Simulation summary

When ordered Hf0.5Zr0.5VS4 (space group P2/m) (+6.75% shear deformation between [010] and [100]) is calculated with PBE+D3(BJ), the theoretical band gap Eg is 0.00 eV.